Simulation summary

Task: estimate the MS1 result for CaAlIn$_{5}$ [#123].
Answer: mean density of states in a window of roughly ±0.2 eV centred on E$_{F}$ 0.347 states/eV per atom

Task: estimate the TM result for TiMo2CN2 [I4mm].
Answer: mean density of states in a window of roughly ±0.2 eV centred on E$_{F}$ 0.371 states/eV per atom

Q: What does HSE06 give for Ti$_{2}$Si$_{3}$ [#194]?
A: The mean density of states in a window of roughly ±0.2 eV centred on E$_{F}$ is 0.326 states/eV per atom.

Q: What does PBEsol give for LaFeNiSi$_{2}$ [#119]?
A: The mean density of states in a window of roughly ±0.2 eV centred on E$_{F}$ is 0.793 states/eV per atom, the shear modulus (VRH average) is 76.95 GPa, the Hill-averaged Young's modulus is 192.7 GPa, the C$_{11}$ is 230.3 GPa, the C$_{12}$ is 78.90 GPa and the C$_{13}$ is 100.8 GPa.